[r²SCAN] cubic perovskite BaNbO3, Ba-site Yb (Yb_Ba), sublattice concentration 1/8 (remark: doubtful): average DOS within approximately ±0.4 eV of the Fermi level = 0.400 states/eV per atom
[r2SCAN+rVV10] ordered In0.375Ga0.5Al0.125N [R3m, rhombohedral], In-site Pb (Pb_In) (site 2 of 3), sublattice concentration 1/9: energy of substitution = 2.45 eV
[PBEsol] Co5NiCu [R3m, rhombohedral], (11-20) surface plane, 3.7 Å thick film: workfunction = 4.53 eV
[PBEsol] CaRhSi [P4/nmm, tetragonal] (remark: without LO-TO splitting): highest phonon wavenumber at q = 0 (without LO–TO splitting) = 355 1/cm
[PBEsol] UOS [P4/nmm, tetragonal], S-site As (As_S), sublattice concentration 1/8: energy of substitution = 1.85 eV
[rVV10] Nb3WSeTe7 [Cm, monoclinic], Nb-site Ta (Ta_Nb) (site 2 of 3), sublattice concentration 1/9: energy of substitution = 0.39 eV
[HSE06] Mg6InBi5 [P-1], (010) surface, 13.1 Å film: calculated band gap = 0.00 eV
[PBEsol] SmTl [Pm-3m], (110) surface, 5.5 Å film: average nearest-neighbor distance = 3.317 Å, distance between the top and bottom atomic planes of the slab = 2.985 Å, shortest interatomic distance d_min = 3.317 Å
[r²SCAN] CoPt3Ni3 [R3m, rhombohedral]: net magnetization = 0.72 μB/atom
[PBEsol] CaMgNbN3 [C2, monoclinic]: mean atomic volume = 13.8 Å³ per atom
[PET-OMat-S (machine-learned potential)] Ti2Ir2In [P4/mbm, tetragonal], neutral Ti vacancy (V_Ti), 30-atom cell, chemical potentials of the pure elements: energy of formation = 3.29 eV
[r2SCAN+rVV10] CoNi2Sn4 [C2/m, monoclinic]: average DOS within approximately ±0.2 eV of the Fermi level = 0.521 states/eV per atom
[HSE06] InGa3Al2As6 [P1, triclinic]: calculated maximum gap around the Fermi energy = 1.250 eV, calculated E_LUMO − E_HOMO = 1.250 eV
[TM] SrScIn, thin (100)-oriented layer, thickness t ≈ 7 Å (ordered-cell indices), Sn substitution at the outermost In sites: average DOS within approximately ±0.2 eV of the Fermi level = 1.119 states/eV per atom
[r²SCAN] MnAl2Ge, (001) film, about 8 Å thick (on the ordered crystal's own axes), with Tl for the outermost Al: net magnetization = 0.77 μB/atom
[PBEsol] Sr2Fe2OS2F2 [I4/mmm], neutral O interstitial, 36-atom cell (remark: doubtful): total spin moment per cell = 26.88 μ_B